Calculated properties

Q: What does r²SCAN give for Fe4Co (space group Fmmm)?
A: The wavelength (dip in reflectance) is 400 nm and the reflectance (dip in reflectance) is 49 %.

Q: What does r²SCAN give for La$_{3}$RuC$_{3}$ (space group Cmcm)?
A: The wavelength (dip in reflectance) is 630 nm and the reflectance (dip in reflectance) is 37 %.

Task: estimate the r²SCAN result for Mg$_{6}$InGa (space group P4/mmm).
Answer: wavelength (dip in reflectance) 520 nm and reflectance (dip in reflectance) 78 %

Q: What does r²SCAN give for Cr$_{3}$AlC (space group Pm-3m)?
A: The wavelength (dip in reflectance) is 570 nm and the reflectance (dip in reflectance) is 46 %.

Task: estimate the r²SCAN result for Ba4Cu3ScO9 (space group Pm-3n).
Answer: wavelength (dip in reflectance) 730 nm and reflectance (dip in reflectance) 7 %

Q: What does r²SCAN give for Ba$_{2}$AlSn$_{2}$ (space group C2/m)?
A: The wavelength (dip in reflectance) is 400 nm and the reflectance (dip in reflectance) is 41 %.

Q: What does r²SCAN give for BaAuGa$_{2}$Sn (space group Imm2)?
A: The wavelength (dip in reflectance) is 480 nm and the reflectance (dip in reflectance) is 52 %.

Task: estimate the r²SCAN result for CaNi2Cu3 (space group P6/mmm).
Answer: wavelength (dip in reflectance) 540 nm and reflectance (dip in reflectance) 49 %

Q: What does r²SCAN give for Sr3Mg2In7 (space group R-3m)?
A: The wavelength (dip in reflectance) is 570 nm and the reflectance (dip in reflectance) is 63 %.

Q: What does r²SCAN give for MoMnIrGe (space group F-43m)?
A: The wavelength (dip in reflectance) is 660 nm and the reflectance (dip in reflectance) is 50 %.

Task: estimate the r2SCAN+rVV10 result for Y$_{6}$AlTe$_{3}$Se$_{2}$ (space group C2/m).
Answer: wavelength (dip in reflectance) 400 nm and reflectance (dip in reflectance) 23 %

Task: estimate the r²SCAN result for Sc3PdPt2Ga3 (space group P-62m).
Answer: wavelength (dip in reflectance) 440 nm and reflectance (dip in reflectance) 45 %

Q: What does r²SCAN give for Fe$_{3}$Co (space group P4/nmm)?
A: The wavelength (dip in reflectance) is 440 nm and the reflectance (dip in reflectance) is 50 %.

Q: What does r²SCAN give for AuCu3-type UAl$_{3}$?
A: The wavelength (dip in reflectance) is 390 nm and the reflectance (dip in reflectance) is 51 %.

Task: estimate the r²SCAN result for Ca$_{12}$Cu$_{6}$Al (space group Im-3).
Answer: wavelength (dip in reflectance) 660 nm and reflectance (dip in reflectance) 63 %

Q: What does r²SCAN give for Cu$_{2}$AuAlSe$_{4}$ (space group I-42m)?
A: The wavelength (dip in reflectance) is 600 nm and the reflectance (dip in reflectance) is 2 %.